r2SCAN+rVV10 gives Fm-3m ZrO2(110), distorted by relaxation, on P42/mnm IrO2(100) (remark: this method missed its lab check) an electronic permittivity of the film along the normal of 5.31.
r2SCAN+rVV10 gives a TiP2S6(100) (Fdd2)/BiOF(001) (P4/nmm) junction a work of separation of 0.14 J/m², a shortest distance across of 2.82 Å and an interface dipole of -0.06 eV.
r2SCAN+rVV10 with HSE06 band edges predicts that BaMg2Sb2(10-11) (P-3m1) on top of Te2SO7(010) (Pmn21) has a valence offset (film less substrate) of 4.54 eV and a conduction offset (film less substrate) of 0.88 eV.
r²SCAN gives a film of a-Y0.9Hf0.1O1.13N0.28 on GaN (remark: a learned potential made the glass) an insulator density of 5.277 g/cm³ and an insulator's optical permittivity of 4.239.
HSE06+SOC gives In0.1875Al0.8125As0.1875Sb0.8125/InAs on GaSb(001) an electron barrier from the first layer into the second of -1.399 eV, a hole barrier from the first layer into the second of 0.205 eV, a computed first layer's gap of 1.457 eV and a computed second layer's gap of 0.263 eV.
r2SCAN+rVV10 predicts that a V5Si3(110) (I4/mcm)/PtIn2(110) (Fm-3m) junction has a work of separation of 2.83 J/m², a shortest distance across of 2.55 Å and a contact potential of -0.12 eV.
r2SCAN+rVV10 predicts that Fm-3m TaN(100) on Pm-3m Pd3Sn(100) has a work of separation of 2.92 J/m², a shortest distance across of 2.32 Å and a contact potential of -1.86 eV.
r2SCAN+rVV10 with HSE06 band edges gives Cmcm HfSi2(010) on P4/nmm SnO(001) (remark: this method failed a lab check: a barrier's change between two metals on one substrate) an electron barrier of -0.28 eV and a hole barrier of 0.52 eV.
r2SCAN+rVV10 with HSE06 band edges gives R-3m NaYS2(10-14) on Pbam PbZrO3(100) a valence offset (film less substrate) of -0.30 eV and a conduction offset (film less substrate) of -0.65 eV.
r2SCAN+rVV10 gives P-1 HfZrO4(001) [baddeleyite (001)] on I4/mmm Ca2ZnN2(001) a work of separation of 1.73 J/m², a shortest distance across of 2.22 Å and an interface dipole of 3.05 eV.
r2SCAN+rVV10 gives the Al3Sc(111)/SiC(10−10) (4H structure) interface a spacing of 1.74 Å.
r2SCAN+rVV10 predicts that Fm-3m Pd(111) on Ibam Ba2ZnSb2(010) (remark: this method failed a lab check: work of separation) has a work of separation of 2.05 J/m².
r2SCAN+rVV10 gives a Ti6O(10-10) (P-31c)/IrO2(101) (P42/mnm) junction a work of separation of 6.55 J/m², a shortest distance across of 1.89 Å and a contact potential of -2.12 eV.
HSE predicts that substitutional Se on Ge or Si sites at the Si0.5Ge0.5/Si(001) interface (1.69×10¹⁴ atoms/cm²) (remark: the alloy is an ordered stand-in) has a segregation energy (from the interior of Si) of -0.02 eV, a segregation energy (from the interior of Si0.5Ge0.5) of -0.05 eV and a partition energy (inside Si0.5Ge0.5 less inside Si) of 0.02 eV.
a dielectric-dependent hybrid+SOC predicts that NaTaO3/BiAlO3 on BiAlO3(001) has a hole barrier from the first layer into the second of -1.109 eV, a computed first layer's gap of 4.472 eV and a computed second layer's gap of 2.973 eV.
r2SCAN+rVV10 gives an IrF3(10-14) (R-3c)/Ge(110) (Fd-3m) junction a work of separation of 2.99 J/m², a shortest distance across of 1.91 Å and an interface dipole of 2.95 eV.